Computed values

r2SCAN ΔSCF on r2SCAN+rVV10 geometries predicts that a C atom (in C4F5; bonded to 2 F and C; C-F 1.30 to 1.31 Å, C-C 1.34 Å) of reacted hexafluorobutadiene (split into C4F5 (on Si) and F (on Si)) on Si(100)-(2×1), with one F on each dimer atom (coverage 0.85 per nm²) (remark: its lab check passed, but had no case like this; other products may be lower; less sure, as electrons probably drifted into a level that the hole pulls down) has a C 1s binding energy (referenced to the vacuum level of the adsorbate-free surface, calibrated to one measured line) of 295.22 eV.